When unstrained NbS3 (type II, P21/m) is measured, the band gap is 0.38 eV (Peierls (CDW) gap 2Δ, below the Peierls transition, resistivity). According to HSE06+D3, NbS3-I [P-1, No. 2] ((001) biaxial strain, ε = +1.6%) has a calculated lowest direct band-gap energy E_dir of 1.427 eV, a ΔE vs. the undeformed cell of 4.889 meV per atom and a mean biaxial stress (tension positive) of 2.692 GPa. At the PET-OMat-S (machine-learned potential) level, orthorhombic Cd4Se7TeZn4 [Pmm2, No. 25] (remark: without LO-TO splitting) shows a highest Γ-point phonon frequency of 207 cm⁻¹.